Computed values

crystal, symmetry, case, method, total magnetic moment per atom [μ_B/atom]
Mg2FeGa3, P63/mmc, "(10-10) surface, 13.5 Å film", PBEsol, 0.19
RhCo, #164, "(10-10) facet, 9.0-Å-thick slab", r2SCAN, 1.18